Calculated properties

r2SCAN gives In at the (11-24)[1-100] symmetric tilt grain boundary in hcp Ru (substituting for Ru 1.8 Å from the boundary plane, one solute atom per 0.65 nm²) (remark: this method missed its lab check) a segregation energy from a substitutional site in bulk Ru (negative if bound) of -0.68 eV.